Formula  Space group  Case  Theory  Remark  Volume change per atom [%]
Sr-Mg compound Sr₃Mg₂  P4/mbm, No. 127  Ca(Sr) (4-fold site), 1 in every 18 substituted  DFT (r2SCAN)  -  -1.007
Ca₃InO (calcium indium oxide)  Pm-3m, No. 221  Na(Ca), 16.7% Na substitution  DFT (r2SCAN)  -  -0.408
CrTa₂Se₄Te₂  P3m1, No. 156  In(Ta) (site 1 of 2), 1 in every 8 substituted  rVV10  doubtful  4.348
cubic strontium ferrate(IV)  -  Hf(Sr), 1 in every 7 substituted  DFT (r2SCAN)  -  1.579
hcp Fe  P63/mmc  Zn substituting for Fe, 1 in 36  DFT-PBEsol  doubtful: the cells may be in different spin or electronic states, so their differences needn't come from the stated change  1.631
Yb-Ag-Bi compound YbAgBi  P6₃mc, No. 186  Pb(Bi), 1 in every 12 substituted  DFT (r2SCAN)  -  -0.138
FeAg₃F₇ (iron silver fluoride)  Cmmm, No. 65  Br(F) (2-fold site), 14.3% Br substitution  DFT (r2SCAN)  not the ground state  15.15
alpha-cristobalite GeO2  P41212  Co substituting for Ge, 1 in 8  DFT (r2SCAN)  doubtful  1.555
Fe7Co5Ni2  P4/mmm  Pt substituting for Fe (site 4 of 4), 14.3% Pt  DFT (r2SCAN)  -  1.639
α-molybdenum diboride  P6/mmm, No. 191  Li(Mo), 1 in every 18 substituted  DFT (r2SCAN)  -  -0.619
L12 PtFe₃  -  Sb(Fe), 1 in every 24 substituted  DFT (r2SCAN)  doubtful: the cells may differ in a second way, such as a distortion that only some of them made, so their differences needn't come from the stated change  2.133
LiWF₆ (lithium tungsten fluoride)  Fm-3m, No. 225  Ca(Li), 1 in every 4 substituted  DFT (r2SCAN)  doubtful: the cells may differ in a second way, such as a distortion that only some of them made, so their differences needn't come from the stated change  -6.791